First-principles data

Q: What does rev-vdW-DF2//r2SCAN+rVV10 give for the ligand transfer F* + CCl4 → Cl* + CFCl3, which hands Cl to a top Hf atom (originally bonded to 5 F and 3 O) on fluorinated monoclinic HfO2(-111), with 18.3 F per nm² (1.31 nm² cell) (remark: not checked against measurements; the starting site has a lower form; the surface is metastable, as it has a lower form)?
A: The adsorption energy before reaction (negative if bound) is -0.35 eV, the reaction energy (from the separated reactants to the adsorbed products, before desorption) is 0.66 eV and the reaction energy (from the separated reactants to the separated products, in the surface's lowest form found) is 0.25 eV.

Task: estimate the r2SCAN result for a Zn atom (bonded to 4 O; 3.13 Å from the defect) at an O vacancy holding two H (charge 0; as two H on metals; the missing O was bonded to 1 In and 2 Ga; nearest metals Ga at 2.0 Å, In at 2.1 Å, Ga at 2.5 Å, In at 3.0 Å and Ga at 3.4 Å) in In-Ga-Zn oxide (amorphous, 2:3:1 metal atomic ratio) (remark: not checked against measurements; a learned potential made the glass; with the core hole its sign may differ).
Answer: initial-state Zn 1s binding-energy shift (relative to its element's mean in the defect-free film) -0.15 eV and initial-state Zn 1s binding-energy shift (relative to the same atom without the defect) 0.02 eV